| Crystal | Space group | System | Functional | Result |
|---|---|---|---|---|
| TaV2Rh3Ni6 | C2/m | - | DFT (r2SCAN) | mean distance from V to its 12 nearest neighbours 2.574 Å; mean distance from Ta to its 12 nearest neighbours 2.600 Å |
| LaFe2Si | R3m | neutral Si antisite on the Fe site (Si_Fe) (site 1 of 2), 32-atom cell, from the pure elements | DFT (PBEsol) | formation energy -1.15 eV |